Computed values

Th2Hg in I4/mcm by DFT (r2SCAN) -> average volume of thorium atoms by Bader partitioning 30.7 Å^3, average volume of mercury atoms by Bader partitioning 27.5 Å^3